compound & system & functional & remark & reaction energy (each species adsorbed separately) [eV] \\
\hline
the reaction Ru(acac)2(CO)2* + O* → Ru(CH3C(O)CHC(CH2)O)(acac)(CO)2* + OH* on Ru(0001) & acac: acetylacetonate & r2SCAN+rVV10//rev-vdW-DF2 & this method puts whole depositions too far uphill & -0.99 \\
cyclo[C(CC)CCH(O)CHCHCH](ads) + O(ads) → cyclo[C(CC)CCH(O)CCHCH](ads) + OH(ads) on Mo(111) & - & RPBE//rev-vdW-DF2 & not checked against measurements & 0.98 \\